ordered Na2AuAs0.5Sb0.5 (Amm2, no. 38)
functional: DFT (r2SCAN)
cell parameter a: 5.850 Å
unit-cell edge length b: 9.028 Å
c-axis lattice parameter: 7.298 Å

CrCo2 (P2_1/m, no. 11)
functional: DFT (PBEsol)
cell parameter a: 2.450 Å
unit-cell edge length b: 3.919 Å
c-axis lattice parameter: 6.499 Å
mass per unit volume: 9.204 g/cm3
average distance from each atom to its closest neighbor: 2.416 Å
mean Cr–neighbor distance (12 nearest neighbors): 2.436 Å

Hf7C3 (R-3m, no. 166), niobium incorporated on the hafnium sublattice (Nb_Hf) (site 2 of 4), substitution level 1/28
functional: DFT (r2SCAN)
cell parameter a: 3.246 Å
c-axis lattice parameter: 54.95 Å
mean distance between the dopant and its 6 nearest neighbours: 2.297 Å
volume change per atom: -0.585 %

FePt2Ni (P4mm, no. 99), aluminum incorporated on the iron sublattice (Al_Fe), substitution level 1/8
functional: DFT (r2SCAN)
remark: doubtful: the cells may differ in a second way, such as a distortion that only some of them made, so their differences needn't come from the stated change
cell parameter a: 2.761 Å
c-axis lattice parameter: 7.073 Å
mean distance between the dopant and its 12 nearest neighbours: 2.599 Å

RbAuBr4 (P2_1/c, no. 14)
functional: hybrid DFT (HSE06)
cell parameter a: 7.642 Å
unit-cell edge length b: 6.347 Å
c-axis lattice parameter: 10.85 Å
mass per unit volume: 4.511 g/cm3
average distance from each atom to its closest neighbor: 2.642 Å
conventional-cell β: 122.6 °
observed: RbAuBr4 (phase not stated): density = 4.92 g/cm³ (pycnometry)

Au6Cu5 (Immm, no. 71)
functional: DFT (r2SCAN)
cell parameter a: 4.067 Å
unit-cell edge length b: 6.808 Å
c-axis lattice parameter: 12.15 Å
mass per unit volume: 14.80 g/cm3
average distance from each atom to its closest neighbor: 2.635 Å
minimum nearest-neighbour distance: 2.608 Å

GaGeO3 (P-31m)
functional: hybrid DFT (HSE06)
cell parameter a: 4.962 Å
c-axis lattice parameter: 5.852 Å
mass per unit volume: 5.066 g/cm3
average distance from each atom to its closest neighbor: 1.820 Å
mean Ge–neighbor distance (3 nearest neighbors): 1.781 Å

TiTaWAl (F-43m, no. 216), zirconium incorporated on the titanium sublattice (Zr_Ti), substitution level 1/8
functional: DFT (r2SCAN)
cell parameter a: 6.421 Å
mean distance between the dopant and its 8 nearest neighbours: 2.833 Å
volume change per atom: 1.161 %

alpha-Zn3V2O8, niobium incorporated on the zinc sublattice (Nb_Zn) (site 2 of 2), substitution level 1/6
functional: DFT (PBEsol)
cell parameter a: 6.120 Å
unit-cell edge length b: 11.68 Å
c-axis lattice parameter: 8.218 Å
mean distance between the dopant and its 6 nearest neighbours: 2.036 Å
volume change per atom: 2.415 %

W (Pm-3n), La substituting for W (12-fold site), 6.25% La
functional: DFT (r2SCAN)
cell parameter a: 5.125 Å
mean distance between the dopant and its 12 nearest neighbours: 2.969 Å
volume change per atom: 4.314 %

AlB2-type ZrB2 (P6/mmm), Zn substituting for Zr, 1 in 8
functional: DFT (r2SCAN)
cell parameter a: 3.142 Å
c-axis lattice parameter: 3.577 Å
mean distance between the dopant and its 12 nearest neighbours: 2.545 Å
volume change per atom: -0.917 %

SrCuGe (P2_13, no. 198), palladium incorporated on the copper sublattice (Pd_Cu), substitution level 1/8
functional: DFT (r2SCAN)
cell parameter a: 6.539 Å
mean distance between the dopant and its 3 nearest neighbours: 2.426 Å
volume change per atom: 0.660 %